Calculated properties

Compound & Space group & System & Functional & Remark & Transverse orbital magnetoresistance Δρ/ρ (averaged over three axes, with field times mean free path at 100 T nm) [%] & Transverse orbital magnetoresistance Δρ/ρ (averaged over three axes, with field times mean free path at 1000 T nm) [%] & Longitudinal orbital magnetoresistance Δρ/ρ (averaged over three axes, with field times mean free path at 100 T nm) [%] & Longitudinal orbital magnetoresistance Δρ/ρ (averaged over three axes, with field times mean free path at 1000 T nm) [%] \\
\hline
hexagonal Zr$_5$Sn$_3$S & #193 & r2SCAN lattice parameters and atomic positions & HSE06 + Boltzmann transport with a constant mean free path & not checked against measurements & 2.9 & 60 & 1.6 & 28 \\
CaNiIn2 & Cmcm & r2SCAN structure, axes a < c < b & PBEsol + Boltzmann transport with a constant mean free path & not checked against measurements & 2.4 & 51 & 0.85 & 19 \\
orthorhombic TiOsSi & #46 & structure optimized with r2SCAN, axes chosen so that b > a > c & PBEsol + Boltzmann transport with a constant mean free path & not checked against measurements & 1.9 & 52 & 0.67 & 14 \\
Hg & Im-3m & r2SCAN structure & r²SCAN + Boltzmann transport with a constant mean free path & not checked against measurements; the lattice has imaginary phonons at 295 K in one or more functionals & 0.89 & 41 & 0.40 & 15 \\
Pd5CdAs & P4/mmm & r2SCAN structure & PBEsol + Boltzmann transport with a constant mean free path & not checked against measurements & 1.5 & 41 & 0.64 & 14 \\
hexagonal Rh$_6$Sn$_5$B$_2$ & #189 & r2SCAN lattice parameters and atomic positions & HSE06 + Boltzmann transport with a constant mean free path & not checked against measurements & 3.6 & 82 & 2.0 & 20 \\
Hf5Si3 & P63/mcm & r2SCAN structure & r²SCAN + SOC + Boltzmann transport with a constant mean free path & not checked against measurements & 2.1 & 42 & 0.70 & 12 \\
orthorhombic K$_2$Cu$_5$Te$_5$ & #63 & crystal structure from r²SCAN, cell edges a, b, c in order of increasing length & HSE06 + Boltzmann transport with a constant mean free path & not checked against measurements; without dispersion, so weakly bound layers or chains may lie too far apart & 0.61 & 38 & 0.22 & 3.8 \\